1. Ti2CaN3 (010) surface (Immm), 8.3 Å thin film: GGA-PBEsol density of states within about 0.2 eV of the Fermi level 0.331 states/eV per atom
2. MnRaSbF (100) surface (P4/nmm), 4.5 Å thin film: GGA-PBEsol (remark: not the ground state) mean distance to the nearest neighbour 2.585 Å, distance between the film's outermost nuclei 3.288 Å, shortest distance between two atoms 2.569 Å
3. SnAgBaNaSe4 (100) surface (I-4), 7.4 Å thin film: GGA-PBEsol electron affinity 3.78 eV
4. Al4Ni3Pt (100) surface (I4/mmm), 4.1 Å thin film: GGA-PBEsol surface energy 1.74 J/m²
5. CoFe7 (P4/mmm): WC density of states within about 0.4 eV of the Fermi level 0.884 states/eV per atom, spin polarisation near the Fermi level 22.84 %, largest spin moment on one atom 2.365 μB
6. Li2O (001) surface (P4_2/mnm), 13.8 Å thin film: optB88-vdW electron affinity 2.13 eV
7. W3Nb4 (P1), neutral vacant W site (Va(W)) (next to 9 Nb and 5 W), 35-atom supercell, W-rich conditions: GGA-PBEsol (remark: doubtful: it relaxed to a cell whose proportions differ from the given one's by over 8%) formation energy 3.57 eV
8. Ir2Hf2La (I4/mmm), Pt-on-Ir substitution (Pt(Ir)), Pt doping level: 10%: optPBE-vdW density of states within about 0.4 eV of the Fermi level 0.792 states/eV per atom
9. CaSrSi4 (100) surface (I-4m2), 10.8 Å thin film: r2SCAN meta-GGA work function 3.29 eV
10. SnAu2Ti (P4/mmm), neutral Sn-on-Au antisite (Sn(Au)), 32 atoms per supercell, pure elements as reference: r2SCAN meta-GGA formation energy 0.22 eV
11. GeC (P2/m), sheet, 1 layer: rVV10 mean distance to the nearest neighbour 1.677 Å, height between the outermost atoms 3.419 Å, lattice constant a 3.343 Å, lattice constant b 5.899 Å
12. BiPbFr (Imm2): r2SCAN meta-GGA electron effective mass 0.24 electron masses